Simulation summary

ωB97X-D3(BJ) gives the gas-phase ligand-exchange reaction AlF$_{3}$ + BCl$_{3}$ → AlClF$_{2}$ + BCl$_{2}$F a length of the reacting Al–F bond in the first reactant of 1.64 Å, a Mayer bond order of the first reactant's reacting aluminum–fluorine bond of 1.15, a Hirshfeld charge of Al in the first reactant of 0.86 e, a r(B-Cl) for the reacting bond of reactant 2 of 1.74 Å, a MBO of the reacting B–Cl bond in reactant 2 of 1.33 and a Hirshfeld (stockholder) charge of boron in the second reactant of 0.16 e.
RPBE//rev-vdW-DF2 predicts that the reaction Si2Cl6* → SiCl2SiCl3* + Cl* on Si-terminated NiSi2(111) has an E$_{TS}$ relative to the gas-phase reactant of 1.47 eV.
r2SCAN+rVV10 gives 3-hexyne adsorbed on OH-terminated a-MoO$_{3}$ (4.1 OH/nm²) as a model for molybdenum native oxide (1.46 nm² surface unit cell) (remark: one patch of a glass that a learned potential made) a Δμ$_{z}$ of the cell on adsorption, with z along the outward normal and positive meaning positive end outward of 0.27 e Å, a zero-point energy (ZPE) contribution to the adsorption energy of 0.03 eV and an entropy of adsorption in the harmonic approximation at 250 °C and 1 bar of -165 J/(mol K).
PW6B95-D3(BJ)//ωB97X-D3(BJ) predicts that the reaction of B(CH$_{3}$)$_{3}$ with HCOOH to form B(CH$_{3}$)$_{2}$(OCHO) and CH$_{4}$ in the gas phase (remark: the same calculation in ωB97M-V missed its lab check on activation energies) has a Δ‡H at 298 K (singlet PES, referenced to separated reactants) of 34.9 kJ mol⁻¹.
transition-state theory on HSE06-D3(BJ)//r2SCAN+rVV10 predicts that the reaction [C5HF6O2]* + RuO4 → [C5HF6O2]O2RuO2* at a full inhibitor layer of hexafluoroacetylacetone (enol) (bound by Hhfac + NH2* → C5HO2F6* + NH3; 1.7 per nm²) on amorphous Si3N4 with 4.3 NH2 and 4.3 NH per nm² (1.16 nm² cell, gas at 10 Pa) (remark: not checked against measurements; its edge-sharing tetrahedra may be unusually reactive; its electronic state is in doubt; one patch of a glass that a learned potential made; the slab has a lower form; with estimated vibrations) has a log10(k$_{rev}$/s⁻¹) at 250 °C of -5.8.
vdW-DF2 gives B$_{2}$H$_{6}$ adsorbed on Ru(0001)-(2×2)-O with 0.25 ML O in hcp hollows (molecularly adsorbed at 0.99 per nm²) (remark: at best metastable, as a reacted form is lower in r2SCAN+rVV10) a shortest H(adsorbate)-Ru(surface) bond length of 1.99 Å.
CCSD(T)//ωB97X-D3(BJ) gives the gas-phase bond fission of TiF$_{2}$(OH)$_{2}$ yielding TiF(OH)$_{2}$ + F (remark: not checked against measurements) an energy required to break the bond at T = 0 K of 5.79 eV.
r²SCAN predicts that the Al interstitial in diamond cubic silicon (space group Fd$\bar{3}$m) (charge +1, Td symmetry, atom: the defect's Al, with 10 Si as neighbours) has a largest eigenvalue of the on-site force-constant matrix (all other atoms held fixed) of 8.24 eV/Å², an intermediate principal value of the onsite force-constant tensor Φ$_{ii}$ (all other atoms clamped) of 8.19 eV/Å² and a minimum principal value of the onsite force-constant tensor Φ$_{ii}$ (all other atoms clamped) of 8.16 eV/Å².
PBE0-D3(BJ)//ωB97X-D3(BJ) gives gaseous PbBr (name: lead monobromide) (remark: not checked against measurements) an IP_vert of 7.38 eV, an adiabatic IP of 7.32 eV, an electron affinity at the fixed neutral geometry of 1.14 eV, an adiabatic electron affinity (AEA) of 1.30 eV and an anion VDE of 1.35 eV.
RPBE on rescaled rev-vdW-DF2 geometries predicts that Al in place of one Cu atom in the top plane of the Cu(110) surface (remark: the same calculation in rev-vdW-DF2 missed its lab check on pure metals) has an E$_{f}$(Al_Cu) with respect to solid Al and Cu of -0.57 eV and a segregation energy relative to the equivalent site 3.7 Å below the surface (negative if this site is favored) of 0.10 eV.
HSE06 on r2SCAN geometries gives an O atom (bonded to 2 Ga and 1 Zn; to 1 Ga and 3 Zn without the defect; 3.95 Å from the defect) at an O vacancy (charge +2; the missing O was bonded to 1 In, 1 Ga and 1 Zn; nearest metals In at 2.1 Å, Zn at 2.2 Å, Ga at 2.4 Å, Zn at 2.9 Å and Zn at 3.0 Å) in non-crystalline InGaZnO$_{4}$ (remark: such values missed their lab check; a learned potential made the glass) a C_Q(¹⁷O) of 4.26 MHz.
transition-state theory on rev-vdW-DF2//r2SCAN+rVV10 gives the reaction O-[C4H12NSi]* + Hf(MeCp)2Me(OMe) → O-Hf(MeCp)2(OMe)* + [C4H12NSi]Me (Hf(MeCp)2Me(OMe) = methoxo(methyl)bis(methylcyclopentadienyl)hafnium) at a full inhibitor layer of bis(dimethylamino)dimethylsilane (bound by SiMe2(NMe2)2 + H* → SiC4H12N* + C2H7N; 1.7 per nm²) on amorphous HfO$_{2}$ film surface with an areal OH density of 6.7/nm² (in-plane cell area 1.19 nm², pressure of the gas 10 Pa) (remark: not checked against measurements; from a constrained structure, not a true saddle; one patch of a glass that a learned potential made; other bonds change too; the final products' energy is unknown; with estimated vibrations) a lg(r$_{net}$ / s⁻¹) per site, competing pathways excluded, T = 150 °C of -44.4, a lg(r$_{net}$ / s⁻¹) per site, competing pathways excluded, T = 250 °C of -36.7 and a lg(r$_{net}$ / s⁻¹) per site, competing pathways excluded, T = 350 °C of -31.4.
r2SCAN-D4/SMD//B3LYP-D4 gives the aqueous reaction H2O + GeH(SiH3)3 → GeH(OH)(SiH3)2 + SiH4 (undissociated molecules at 1 mol/L in pure water, no explicit solvent) (remark: checked against only a few measurements) a change in Gibbs energy on reaction at 25 °C of 10.5 kJ mol⁻¹.
HSE06 predicts that polar orthorhombic (space group No. 29) HfO$_{2}$ co-substituted with Y (3.12% of cation sites) and Gd (3.12% of cation sites) plus compensating O-site vacancies (1.56% of O sites) (zero stress, single Hf$_{30}$YGdO$_{63}$ SQS, single domain, axis 1 ∥ long axis, axis 3 ∥ P (fluorite reference)) (remark: not checked against measurements) has a C11 of 357 GPa, a C22 of 400 GPa, a C33 of 397 GPa, a C23 of 128 GPa, a C13 of 105 GPa and a C12 of 138 GPa.
vdW-DF2 gives SiH4 adsorbed on Ir(111), with a quarter layer of O in fcc hollows (2×2) (coverage 0.98 per nm², intact) (remark: at best metastable, as a reacted form is lower in r2SCAN+rVV10) a shortest H(adsorbate)-Ir(surface) bond length of 1.89 Å.
r²SCAN gives cation-deficient wurtzite Zn$_{0.67}$Mg$_{0.33}$O with 4.17% of cation sites vacant to compensate Zr on 4.17% of cation sites (fully relaxed, single Zn$_{28}$Mg$_{16}$Zr$_{2}$O$_{48}$ SQS) (remark: the same calculation in r2SCAN+rVV10 missed its lab check) an electronic dielectric constant in the basal plane of 3.57 and an electronic dielectric constant along [0001] of 3.66.
PBEsol predicts that monolayer NbOBr$_{2}$ in the NbOI$_{2}$ structure (at +1% biaxial strain, in a form with the cell's two metals shifted opposite ways, on the polar form's lattice) (remark: not checked against measurements) has a total energy with respect to the polar structure of 8.69 meV per 8-atom cell.
B2GP-PLYP-D3(BJ)//ωB97X-D3(BJ) gives the gas-phase EI fragmentation pathway PbOCl$_{2}$ + e⁻ → PbOCl + Cl⁺ + 2e⁻ (remark: not checked against measurements) a thermochemical threshold at 0 K of 14.54 eV.
RPBE + Boltzmann transport with electron-phonon scattering gives hcp osmium (remark: the same calculation in r2SCAN missed its lab check on Hall coefficients for a constant mean free path) an ordinary R$_{H}$ (B ∥ a, B → 0, 295 K) of 1.31 ×10⁻¹⁰ m³/C, an ordinary weak-field Hall coefficient at 295 K with the field along the c axis (negative for electron-like carriers) of 0.951 ×10⁻¹⁰ m³/C, a direction-averaged ordinary low-field Hall coefficient R$_{H}$ at 295 K (negative for electrons) of 1.19 ×10⁻¹⁰ m³/C and a phonon-limited Hall mobility at 295 K from direction-averaged transport coefficients of 15 cm² V⁻¹ s⁻¹.
transition-state theory on ωB97M-V//r2SCAN+rVV10 gives the reaction Ru(tmm)(CO)3 → Ru(tmm)(CO)2* + CO (Ru(tmm)(CO)3 = tricarbonyl(trimethylenemethane)ruthenium) at a full inhibitor layer of trimethoxy(propyl)silane (bound by Si(nPr)(OMe)3 + H* → SiC5H13O2* + CH4O; 2.8 per nm²) on amorphous SiO$_{2}$ film surface with an areal OH density of 4.1/nm² (in-plane cell area 1.45 nm², pressure of the gas 10 Pa) (remark: not checked against measurements; a structure isn't fully relaxed; from a constrained structure, not a true saddle; one patch of a glass that a learned potential made; the final products' energy is unknown; the slab has a lower form; with estimated vibrations) a lg(r$_{net}$ / s⁻¹) per site, competing pathways excluded, T = 150 °C of -72.0, a lg(r$_{net}$ / s⁻¹) per site, competing pathways excluded, T = 250 °C of -58.6 and a lg(r$_{net}$ / s⁻¹) per site, competing pathways excluded, T = 350 °C of -49.4.
BEEF-vdW on rescaled rev-vdW-DF2 geometries gives Ta in place of one Si atom 1.9 Å below the Si-terminated PtSi(011) surface (axes b < a < c) (remark: the same calculation in rev-vdW-DF2 missed its lab check on pure metals) an E$_{f}$(Ta_Si) with respect to solid Ta and Si of 1.77 eV and a segregation energy relative to the equivalent site 5.1 Å below the surface (negative if this site is favored) of -0.11 eV.
transition-state theory on RPBE//r2SCAN+rVV10 predicts that the etch step *Al + *NH2 + HI(g) → *Al-I + NH3(g) (HI turning NH2 into NH3) on AlN(0001) surface with three quarters of its outermost Al atoms capped by NH$_{2}$ and the remainder by NH$_{3}$ (1.00 nm² supercell) (remark: not checked against measurements; a higher saddle may lie on the way; the polar slab has an unscreened field; the products lie above the transition state; the saddle covers only a later part of the step; the saddle may be that of another motion) has a log base 10 of the number of barrier crossings per second per open site from the gas at 25 °C and 1 Torr of -1.2, a log base 10 of the number of barrier crossings per second per open site from the gas at 250 °C and 1 Torr of 0.2, a log base 10 of the number of barrier crossings per second per open site from the gas at 600 °C and 1 Torr of 0.9 and a lg(k/s⁻¹) for surmounting the energy barrier from the path's initial geometry at 25 °C of 7.9.
HSE06 on r2SCAN geometries predicts that vacancy-mediated migration of Mo in hexagonal Ti$_{2}$AlC (space group P6$_{3}$/mmc) (substitutional on the Al site, paired with V_Al) (remark: not checked against measurements; an upper bound; a hybrid on so coarse a k-mesh is unreliable in a metal; activation energies built on it missed their lab check) has a migration barrier within the (001) plane of 1.01 eV.
PBEsol predicts that indium-doped GaN, rocksalt phase, doping level 50% of cation sites (fully relaxed, single Ga$_{24}$In$_{24}$N$_{48}$ SQS) (remark: not checked against measurements) has an a-axis lattice constant of 4.504 Å.
RPBE-D3//r2SCAN+rVV10 predicts that GaMe3 adsorbed on bare Ge(100), with buckled dimers (p(2×2)) (molecularly adsorbed at 0.78 per nm²) (remark: the same calculation in r2SCAN+rVV10 missed its lab check; distant slab atoms move, so it may depend on the cell's size; at best metastable, as a reacted form is lower in r2SCAN+rVV10) has an adsorption energy E$_{ads}$ (negative = exothermic) of -0.34 eV.
scalar-relativistic r2SCAN gives the isolated neutral V–Tl diatomic system (lowest state found, a positive value means Tl is the positive end of the dipole) a μ at 0.7 Å separation of -2.87 D, a μ at 0.8 Å separation of -2.33 D, a μ at 0.9 Å separation of -2.67 D, a μ at 1 Å separation of -3.28 D, a μ at 1.1 Å separation of 0.94 D and a μ at 1.2 Å separation of -0.09 D.
a mean-field microkinetic model on RPBE//rev-vdW-DF2 (worse than guessing on published processes) predicts that thermal ALD of Mo$_{3}$Si on Si-terminated Mo$_{3}$Si(110) using MoO$_{2}$Br$_{2}$, SiH$_{4}$ and H$_{2}$ in sequence (doses: 10 Pa for 2 s then 100 Pa for 10 s then 100 Pa for 10 s, with 5 s purges) (remark: this model missed its lab check; some by-products' volatility is assumed; saturation is unsure, as dense layers rebuild the surface; self-limited growth, off the film's composition, with solid SiO2 favoured; the amount may depend on the film's assumed reach) has a net growth per cycle (GPC) of Mo at 400 °C of 6.2 atoms/nm² and a net growth per cycle (GPC) of Si at 400 °C of 12 atoms/nm².
rev-vdW-DF2 predicts that the elementary step CH$_{2}$CC* → CHCC* + H* on the Si-terminated (011) surface of IrSi (axes b < a < c) (remark: this method missed its lab check) has an activation energy from the adsorbed reactant of 1.27 eV.
RPBE//rev-vdW-DF2 gives the reaction Ta((CH3)3CN)(N(CH3)2)(NH3)* → Ta((CH3)3CN)(HN(CH3)2)(NH2)* on N-terminated ε-TaN(10-11) (remark: this method puts whole depositions too far uphill) a ΔE of reaction with adsorbates at infinite separation of -0.25 eV.
PBEsol gives the Σ3 (110) twist grain boundary in bcc W (remark: not checked against measurements) a separation work of 6.33 J m-2.
r2SCAN+rVV10 gives Al-doped, O-deficient tetragonal HfO$_{2}$ (P42/nmc) with Al on 12.5% of cation sites and compensating vacancies on 3.12% of O sites (Hf$_{28}$Al$_{4}$O$_{62}$ SQS supercell, one configuration, matched to the polar phase's (001) plane at +2% biaxial strain, own lowest-energy orientation) (remark: the tetragonal cell is distorted, and is tetragonal only on average) a mass per unit volume of 9.398 g/cc and an effective phonon frequency of the polar modes of 263 cm^-1.
r²SCAN gives Co migration by the vacancy mechanism in MoP (space group P-6m2) (on Mo's site, paired with a vacancy of Mo, rich limits set by the pure elements or spontaneous vacancies, ignoring other compounds) (remark: this method missed its lab check; diffusion in real samples may be far faster) a diffusion activation energy at the equilibrium vacancy concentration under Mo-rich conditions of 5.97 eV and a diffusion activation energy at the equilibrium vacancy concentration under P-rich conditions of 4.56 eV.